Calculated properties

Q: What does r²SCAN give for monoclinic ordered SnSi1.5Ge0.5C2 (Cm, monoclinic) ((001) in-plane biaxial strain of +3%)?
A: The cell parameter a is 6.104 Å, the cell parameter along the b axis is 3.529 Å, the length of lattice vector c is 14.29 Å, the density is 4.820 g/cm3, the avg. NN distance rNN is 2.040 Å and the perpendicular strain ε⊥ along the (001) normal is -1.011 %.